First-principles data

1. beta-carborundum, O(C) defect, defect charge +1, spin moment 1 μB, phonon-electron scattering not included: PBEsol (partly with r2SCAN force constants) + T-matrix and Boltzmann transport (remark: the same calculation in r2SCAN missed its lab check on dopants that give free carriers; the defect's scattering is probably a little low; leaves out scattering by the defect's spin or reorientation) threshold defect concentration (lowering the lattice thermal conductivity at 300 K by 10%) 5.3e+18 cm⁻³, threshold defect concentration (lowering the lattice thermal conductivity at 300 K by 50%) 1.3e+20 cm⁻³